Relaxed structures from a DFT study of the reaction Si-Si + HBr → Si-Br + H-Si of one molecule with one Si-Si bond in amorphous SiOₓ with x = 1.75 (modelled as Si40O70)

They can include metastable forms, forms that only their symmetry keeps from distorting, and reference structures, such as a clean host or a free molecule. Many lattices were held, and may come from another functional. Learned potentials proposed many of the starting structures, and made any amorphous part.

A cell of the film with the gas or its products, at a minimum along the reaction's path (1 Br, 1 H, 70 O and 40 Si atoms), relaxed in r2SCAN+rVV10:
112
Lattice="11.6519 -0.2501 0.1872 -0.25 11.7529 0.1363 0.1864 0.1357 11.909" pbc="T T T"
O 5.343 3.111 0.193
O 11.575 2.911 0.327
O 0.481 5.771 0.356
Si 6.398 8.568 0.789
O 7.92 3.696 0.919
O 2.399 7.538 1.018
Si 11.325 4.279 1.168
O 7.903 8.487 1.384
Si 2.745 1.591 1.558
Si 9.085 4.49 1.76
O 1.238 1.043 1.905
O 8.742 6.064 1.946
O 5.415 8.264 2.051
O 3.026 3.037 2.25
O 0.366 4.375 2.431
Si 8.731 7.602 2.445
O 4.251 10.498 2.379
O 10.206 8.257 2.477
Si 2.253 7.97 2.575
O 1.113 9.121 2.703
Si 4.195 0.234 2.785
Si 4.295 8.986 2.98
Si 0.188 0.704 3.111
O 5.572 1.063 3.086
O 9.136 3.762 3.209
O 10.64 1.534 3.299
O 1.749 6.631 3.34
O 10.973 10.714 3.266
Si 11.243 9.12 3.367
Si 1.239 5.099 3.574
Si 3.028 3.695 3.735
O 8.097 1.428 3.785
O 4.418 4.519 3.912
O 8.053 7.672 3.916
Si 9.414 2.362 3.953
O 3.428 -0.025 4.216
Si 6.566 1.47 4.289
O 4.736 9.008 4.54
O 0.954 0.805 4.55
O 6.723 5.491 4.636
O 2.986 2.485 4.833
O 0.221 5.186 4.829
O 6.27 2.933 4.912
O 11.085 8.538 4.858
Si 5.605 4.387 5.003
Si 2.484 0.943 5.114
Si 7.209 6.965 5.11
O 6.384 0.425 5.513
O 9.69 2.747 5.502
Si 5.341 8.189 5.804
O 2.403 5.39 6.27
Si 0.798 5.575 6.282
O 8.188 6.759 6.398
O 4.218 7.177 6.389
Si 11.105 8.199 6.425
O 4.961 4.66 6.48
O 0.39 7.133 6.518
O 8.634 0.845 6.9
O -0.032 9.842 6.922
Si 7.078 0.403 6.984
Si 9.544 2.166 6.996
Si 3.823 5.722 6.956
O 5.615 9.204 7.037
O 0.253 4.369 7.223
Si 9.012 7.841 7.319
O 8.22 9.282 7.34
Si 2.528 0.796 7.438
O 2.031 2.358 7.537
O 10.998 1.762 7.588
Si 6.818 9.974 7.796
Si 0.578 2.943 7.911
O 6.325 1.462 7.98
O 8.817 3.222 8
O 3.92 0.534 8.23
O 1.178 11.627 8.331
Si -0.033 10.573 8.359
O 3.638 5.677 8.549
H 10.72 5.447 8.905
O 10.239 11.055 9.045
Si 5.139 1.226 9.058
Br 0.283 6.161 9.305
O 8.949 5.408 9.404
O 0.171 9.389 9.442
O 6.609 9.889 9.408
O 0.609 2.943 9.523
Si 8.701 3.821 9.49
Si 8.804 7.025 9.467
O 4.57 2.579 9.712
O 7.266 7.285 9.856
Si 3.59 6.008 10.124
O 5.753 0.299 10.254
O 7.304 3.579 10.264
O 9.832 3.217 10.45
O 2.332 6.939 10.52
O 4.822 6.958 10.492
O 9.745 7.685 10.619
Si 6.671 10.952 10.634
Si 9.763 11.364 10.585
O 8.16 11.628 10.633
Si 11.175 2.44 10.869
Si 10.939 8.741 10.933
O 10.808 0.882 11.041
O 3.555 4.618 10.968
Si 6.288 7.055 11.126
Si 4.178 3.132 11.182
O 10.206 10.084 11.483
Si 6.897 4.053 11.778
O 6.621 5.636 11.827
O 0.375 8.409 11.765
O 3.162 2.067 11.883
Si 1.471 7.23 11.855
O 6.398 10.181 12.025

A cell of the film with the gas or its products, at a minimum along the reaction's path (1 Br, 1 H, 70 O and 40 Si atoms), relaxed in r2SCAN+rVV10:
112
Lattice="11.6519 -0.2501 0.1872 -0.25 11.7529 0.1363 0.1864 0.1357 11.909" pbc="T T T"
O 5.483 2.997 0.135
O 11.397 2.851 0.369
Si 6.286 8.559 0.773
O 7.958 3.764 0.914
Si 11.272 4.346 1.006
O 2.175 7.102 1.284
Si 2.819 1.597 1.519
O 7.747 8.537 1.486
Si 9.101 4.585 1.748
O 1.281 1.155 1.869
O 8.729 6.15 1.918
O 5.226 8.21 1.957
O 3.141 3.069 2.133
O 0.469 4.719 2.181
O 4.15 10.449 2.436
Si 8.641 7.656 2.495
O 10.094 8.358 2.53
Si 2.11 7.9 2.697
O 1.008 9.093 2.719
Si 4.214 0.216 2.801
O 5.645 0.971 3.022
Si 4.178 8.915 2.978
Si 0.211 0.798 3.05
O 10.965 10.842 3.089
O 9.219 3.884 3.207
O 10.709 1.677 3.32
Si 11.159 9.255 3.35
Si 1.255 5.123 3.521
Si 3.065 3.758 3.598
O 8.131 1.546 3.689
O 1.644 6.705 3.692
Si 9.441 2.469 3.947
O 4.455 4.553 3.85
O 8.014 7.608 3.991
Si 6.616 1.432 4.227
O 3.498 0.067 4.272
O 0.976 0.783 4.491
O 4.676 8.857 4.521
O 2.923 2.582 4.724
O 6.744 5.385 4.714
O 0.258 4.819 4.767
O 6.169 2.836 4.899
O 10.957 8.939 4.913
Si 5.569 4.321 5.003
Si 2.481 1.045 5.075
Si 7.177 6.877 5.181
O 6.557 0.327 5.412
O 9.608 2.799 5.522
Si 5.295 8.112 5.828
O 0.185 7.059 6.032
O 2.32 5.405 6.227
Si 0.705 5.526 6.16
Si 11.008 8.206 6.346
O 4.852 4.579 6.446
O 8.134 6.668 6.486
O 4.198 7.125 6.499
Si 7.106 0.355 6.942
O 8.63 0.895 6.991
Si 9.473 2.264 7.034
Si 3.735 5.65 6.958
O 5.588 9.206 6.993
O 0.036 9.566 7.151
O 0.143 4.54 7.32
Si 9 7.763 7.35
Si 2.438 0.953 7.391
O 8.189 9.189 7.356
O 10.928 1.89 7.647
O 1.945 2.509 7.59
O 6.215 1.4 7.827
Si 6.809 9.919 7.785
Si 0.488 3.097 7.962
O 8.736 3.356 7.996
O 1.005 11.778 8.109
O 3.777 0.583 8.236
Si 0 10.576 8.408
O 3.524 5.523 8.549
Br 0.691 6.961 8.756
Si 5.097 1.186 8.973
O 10.174 10.878 9.057
O 6.615 9.786 9.402
Si 8.776 3.92 9.512
O 9.499 5.367 9.549
Si 9.118 6.954 9.532
O 0.477 3.175 9.578
H 0.459 5.826 9.594
O 4.653 2.565 9.661
O 0.488 9.755 9.71
O 5.757 0.237 10.126
Si 3.742 5.928 10.096
O 7.632 7.086 10.134
O 7.328 4.001 10.232
O 5.106 6.78 10.152
O 9.62 2.936 10.461
O 10.091 7.758 10.542
Si 6.652 10.889 10.601
Si 9.764 11.277 10.602
O 2.639 6.929 10.708
O 8.159 11.53 10.669
O 10.902 0.793 10.932
Si 11.073 2.388 10.87
O 3.71 4.571 10.992
Si 11.169 8.856 11.03
Si 6.373 6.992 11.131
Si 4.299 3.069 11.153
O 10.248 10.074 11.596
O 0.521 5.804 11.728
O 3.27 1.999 11.834
Si 6.91 4.147 11.809
Si 1.513 7.095 11.841
O 0.564 8.407 11.837
O 6.289 10.169 12
O 6.44 5.667 12.075

A cell of the film with the gas or its products, at a minimum along the reaction's path (1 Br, 1 H, 70 O and 40 Si atoms), relaxed in r2SCAN+rVV10:
112
Lattice="11.6519 -0.2501 0.1872 -0.25 11.7529 0.1363 0.1864 0.1357 11.909" pbc="T T T"
O 5.255 2.967 0.304
O 11.538 2.821 0.499
Si 6.315 8.435 0.747
O 2.297 7.197 0.938
O 7.792 3.659 1.081
Si 11.219 4.276 1.162
O 7.828 8.437 1.337
Si 2.747 1.519 1.608
Si 9.013 4.464 1.815
O 1.267 0.924 1.965
O 8.68 6.046 1.975
O 5.375 8.224 2.061
O 2.937 2.985 2.28
O 0.293 4.616 2.414
Si 8.697 7.605 2.396
Si 2.182 7.898 2.408
O 10.17 8.265 2.403
O 1.071 9.095 2.452
O 4.225 10.453 2.485
Si 4.266 0.222 2.842
Si 4.196 8.895 2.946
O 5.704 0.976 3.049
Si 0.224 0.65 3.185
O 9.184 3.78 3.277
Si 11.254 9.097 3.267
O 10.949 10.689 3.296
O 10.771 1.579 3.441
O 1.687 6.716 3.404
Si 1.217 5.17 3.601
Si 2.972 3.71 3.73
O 8.232 1.409 3.789
O 4.399 4.483 3.845
O 8.077 7.743 3.894
Si 9.5 2.395 4.031
Si 6.683 1.479 4.229
O 3.574 0.087 4.324
O 6.7 5.559 4.492
O 4.475 8.737 4.544
O 1.019 0.663 4.609
O 6.369 2.984 4.719
O 11.224 8.473 4.76
O 2.865 2.558 4.894
Si 5.643 4.396 4.87
O 0.316 5.175 4.963
Si 7.188 7.005 5.029
Si 2.518 0.971 5.185
O 6.514 0.548 5.535
O 9.707 2.842 5.578
Si 5.353 8.206 5.804
O 2.664 5.614 6.038
Si 1.067 5.689 6.301
O 8.189 6.769 6.324
Si 11.268 8.207 6.342
O 5.088 4.623 6.385
O 0.662 7.259 6.502
O 4.545 7.184 6.767
O 5.687 9.431 6.808
O -0.052 9.895 6.843
Si 7.201 0.518 7.006
O 8.766 0.952 7.017
Si 3.996 5.683 6.953
Si 9.064 7.934 7.024
Si 9.624 2.318 7.1
O 8.282 9.352 7.071
O 0.839 4.583 7.45
Si 2.573 0.748 7.51
Si 6.914 10.067 7.649
O 11.122 2.083 7.668
O 2.13 2.296 7.759
O 6.37 1.511 8.002
Si 0.777 3.106 8.077
O 8.822 3.296 8.126
O 4 0.44 8.222
Si -0.043 10.544 8.326
O 1.236 11.52 8.362
O 3.63 5.374 8.485
H 8.984 7.678 8.523
O 10.269 11.095 9.015
Si 5.194 1.16 9.065
Br 10.976 6.032 9.131
O 0.008 9.28 9.331
O 6.761 9.857 9.252
O 0.704 3.121 9.688
Si 8.633 3.695 9.678
O 4.571 2.458 9.773
O 8.414 5.268 9.831
Si 8.919 6.798 9.878
Si 3.555 5.828 10.035
O 7.372 7.369 10.028
O 5.832 0.187 10.198
O 2.217 6.688 10.322
O 4.796 6.82 10.325
O 7.322 3.145 10.471
O 9.885 3.252 10.57
Si 6.74 10.829 10.559
Si 9.834 11.369 10.578
O 8.221 11.517 10.68
O 10.868 0.909 10.978
Si 11.229 2.471 10.954
O 3.542 4.503 10.979
O 9.659 7.759 10.973
Si 10.962 8.734 10.962
Si 6.223 6.912 11.083
Si 4.139 3.013 11.227
O 10.39 10.152 11.498
O 0.51 8.383 11.638
O 6.481 5.443 11.718
Si 1.403 7.042 11.67
O 3.106 1.959 11.92
Si 6.823 3.874 11.856
O 6.342 10.006 11.887
O 0.407 5.82 11.979

A cell of the film after the reaction (1 Br, 1 H, 70 O and 40 Si atoms), relaxed in r2SCAN+rVV10:
112
Lattice="11.6519 -0.2501 0.1872 -0.25 11.7529 0.1363 0.1864 0.1357 11.909" pbc="T T T"
O 0.297 5.707 0.161
O 5.279 2.989 0.29
O 11.535 2.844 0.473
Si 6.311 8.437 0.756
O 2.352 7.269 0.918
O 7.82 3.657 1.056
Si 11.24 4.28 1.179
O 7.824 8.447 1.352
Si 2.751 1.521 1.603
Si 9.024 4.47 1.808
O 1.267 0.929 1.95
O 8.678 6.048 1.971
O 5.372 8.208 2.068
O 2.941 2.985 2.283
O 0.284 4.544 2.449
Si 8.694 7.605 2.402
Si 2.192 7.909 2.407
O 10.169 8.263 2.416
O 1.076 9.101 2.451
O 4.236 10.449 2.486
Si 4.257 0.215 2.84
Si 4.201 8.894 2.955
O 5.688 0.979 3.058
Si 0.221 0.653 3.168
O 9.17 3.774 3.268
Si 11.261 9.097 3.267
O 10.954 10.688 3.293
O 10.75 1.566 3.402
O 1.672 6.698 3.355
Si 1.21 5.158 3.605
Si 2.973 3.707 3.735
O 8.215 1.404 3.787
O 4.398 4.485 3.852
O 8.074 7.73 3.902
Si 9.49 2.383 4.01
Si 6.67 1.47 4.24
O 3.551 0.071 4.315
O 6.7 5.541 4.51
O 1.007 0.687 4.597
O 4.481 8.74 4.551
O 6.355 2.97 4.744
O 11.248 8.474 4.761
O 2.879 2.551 4.895
Si 5.634 4.385 4.885
O 0.299 5.2 4.958
Si 7.182 6.992 5.035
Si 2.51 0.968 5.179
O 6.503 0.525 5.539
O 9.721 2.814 5.557
Si 5.348 8.195 5.81
O 2.632 5.617 6.059
Si 1.033 5.688 6.313
O 8.182 6.765 6.332
Si 11.257 8.218 6.344
O 5.063 4.616 6.394
O 0.613 7.25 6.544
O 4.528 7.175 6.764
O 5.681 9.416 6.814
O -0.066 9.906 6.845
Si 7.197 0.496 7.007
O 8.767 0.914 6.987
Si 3.974 5.678 6.96
Si 9.059 7.929 7.022
Si 9.635 2.272 7.071
O 8.268 9.328 7.155
O 0.779 4.564 7.436
Si 2.575 0.752 7.505
O 11.133 2.029 7.636
O 2.136 2.306 7.744
Si 6.886 10.052 7.683
O 6.381 1.497 8.009
Si 0.763 3.083 8.057
O 8.839 3.25 8.094
O 4.001 0.45 8.221
Si -0.049 10.558 8.33
O 1.235 11.53 8.361
O 3.614 5.374 8.493
H 9.111 7.6 8.508
O 10.267 11.11 9.022
Si 5.195 1.169 9.069
Br 11.068 6.01 9.313
O 0.009 9.292 9.331
O 6.678 9.854 9.277
Si 8.634 3.715 9.623
O 0.684 3.088 9.667
O 8.399 5.294 9.655
O 4.576 2.477 9.764
Si 8.947 6.801 9.876
Si 3.57 5.837 10.041
O 7.404 7.393 10.024
O 5.817 0.209 10.223
O 2.244 6.711 10.336
O 4.828 6.814 10.308
O 7.333 3.174 10.437
O 9.877 3.316 10.551
Si 6.706 10.831 10.58
Si 9.816 11.375 10.583
O 8.201 11.488 10.674
Si 11.198 2.494 10.939
O 10.796 0.944 10.986
O 3.554 4.516 10.989
O 9.646 7.799 10.974
Si 10.967 8.75 10.966
Si 6.252 6.928 11.068
Si 4.155 3.026 11.225
O 10.409 10.175 11.503
O 0.512 8.396 11.645
O 6.542 5.46 11.696
Si 1.434 7.075 11.683
Si 6.849 3.885 11.834
O 3.127 1.969 11.919
O 6.318 10.016 11.916
